First-principles data

| Compound | Symmetry | System | Functional | Remark | Result |
|---|---|---|---|---|---|
| Fe4Al3GaGe4 | I4mm | - | DFT-PBEsol | - | V/N 14.0 A^3/atom |
| N4 Na2 Ti1 W1 | I-4, #82 | - | PBEsol+DMFT | - | theoretical VBM–CBM gap 3.26 eV |
| TiVCr4 | F-43m | - | revTPSS | - | theoretical VBM–CBM gap 0.00 eV |
| Cd1 Mg1 S1 Se1 | Pc, #7 | - | optPBE-vdW | - | E_form -0.99 eV atom⁻¹ |
| Au1 Cd2 Zr1 | P4/mmm, #123 | - | DFT-PBEsol | - | minimum optical phonon frequency ω_min at the Γ point (imaginary modes negative) 65.57 1/cm |
| La1 N1 Sn1 | P4/nmm, #129 | on the lattice of LaSnO | DFT-PBEsol | - | theoretical VBM–CBM gap 0.00 eV |
| Ba2 Lu1 O6 P1 | Fm-3m, #225 | +1.6% biaxial strain in the (001) plane | DFT-PBEsol | - | minimum optical phonon frequency ω_min at the Γ point (imaginary modes negative) 129.0 1/cm; average high-frequency dielectric constant 4.538; n∞ (orientational average) 2.130; refractive index difference ne − no -0.003 |
| CsKTiF6 | P312 | - | r2SCAN+D3(BJ) | - | V/N 21.2 A^3/atom |
| Ge1 Se1 Sn1 Te1 | P4mm, #99 | - | DFT-HSE06 | - | E_form -0.21 eV atom⁻¹ |
| In1 Li1 Te2 | P-3m1, #164 | -1.5% uniaxial strain along [11-20] | DFT-PBEsol | - | energy difference ΔE with respect to the unstrained lattice 1.009 meV/atom; longitudinal stress in uniaxial tension (+) or compression (−) -0.843 GPa |
| As1 Li1 S1 Se1 | Pm, #6 | - | PET-OMAD-S (machine-learned potential) | - | E_form -0.61 eV atom⁻¹ |
| Al4 Cu1 Ir5 | P4/mmm, #123 | - | DFT-r2SCAN | - | 300 K lattice-scattering resistivity in the basal plane 4.994 micro-ohm cm; c-axis ρe-ph at 300 K 14.81 micro-ohm cm; λ 0.209; electron mean free path at 300 K 41.20 nm |
| BaGaBi | P3m1 | - | DFT-r2SCAN | without LO-TO splitting | highest phonon wavenumber at q = 0 (without LO–TO splitting) 148 1/cm |
| Cu2 F2 S1 Se1 Sr2 | P4mm, #99 | - | DFT-r2SCAN | - | static relative permittivity 12.4 |
| Al5 As3 P1 Sb1 | R3m, #160 | - | PET-OMat-S (machine-learned potential) | - | E_form -0.41 eV atom⁻¹ |
| Cd1 Cu2 S1 Se3 Sn1 | Cm, #8 | - | DFT-PBEsol | - | theoretical VBM–CBM gap 0.00 eV |